With DFT (r2SCAN), we obtain for SrTe₂Br in Cmcm a formation enthalpy of -1.4 eV/atom.

With Boltzmann equation in PET-MAD, on a structure that the potential relaxed and DFT didn't, we obtain for CuGa₂Ge₂P₅ in C2 (temperature: 300) a κ_C/(κ_P + κ_C) at 300 K (phonon BTE, ML potential) of 0.0 %, a proportion of heat-carrying phonon scattering due to 4-phonon interactions at 300 K (Peierls-Boltzmann equation, machine-learning force field) of 11 % and a MFP below which phonons contribute 50% of κ_lat at 300 K (ML potential, BTE) of 330.1 nm.